First-principles data

Calculations on tetragonal ordered Al0.25In0.75 (I4/mmm) with PET-MAD-S 1.6 (machine-learned potential) yield a volume of 24 Å³/atom.

Calculations on PtNiGeSi (P4mm) with DFT-PBEsol yield a volume of 14 Å³/atom.